DFT results

CaSiTeO6 in P-6c2 / GGA-PBEsol (remark: without LO-TO splitting) / highest Γ-point phonon frequency 801 1/cm
Pt3 Ru1 in Cmmm, no. 65 / GGA-PBEsol (remark: without LO-TO splitting) / highest Γ-point phonon frequency 210 1/cm
Bi2Sb2STe5 in R3m / r2SCAN+rVV10 (remark: without LO-TO splitting) / highest Γ-point phonon frequency 208 1/cm
In6 O12 W1 in R-3, no. 148 / r²SCAN (remark: without LO-TO splitting) / highest Γ-point phonon frequency 819 1/cm
Ba2 O7 Sb2 in C2/m, no. 12 / GGA-PBEsol (remark: without LO-TO splitting) / highest Γ-point phonon frequency 767 1/cm
I6 K2 Rb1 Y1 in R3, no. 146 / r²SCAN (remark: without LO-TO splitting) / highest Γ-point phonon frequency 156 1/cm
Be1 K1 Sb1 in P-6m2, no. 187 / vdW-DF2 (remark: without LO-TO splitting) / highest Γ-point phonon frequency 460 1/cm
ordered Zn0.2Hg0.8Se0.4Te0.6 in I-4m2, no. 119 / MACE-MPA-0 (machine-learned potential) (remark: without LO-TO splitting) / highest Γ-point phonon frequency 162 1/cm
Bi1 Ga1 Mg2 O6 in R3, no. 146, (10-10) biaxial strain, ε = -1.5% / r²SCAN (remark: without LO-TO splitting) / highest Γ-point phonon frequency 658 1/cm
Cu3Ag in I4/mmm / GGA-PBEsol (remark: without LO-TO splitting) / highest Γ-point phonon frequency 232 1/cm
Cd3ZnTe4 in R3m / Stillinger-Weber (force field) (remark: without LO-TO splitting) / highest Γ-point phonon frequency 261 1/cm
Fe2 Ni1 W1 in P4/mmm, no. 123, under 2.5 GPa pressure / PET-OMat-S (machine-learned potential) (remark: without LO-TO splitting) / highest Γ-point phonon frequency 277 1/cm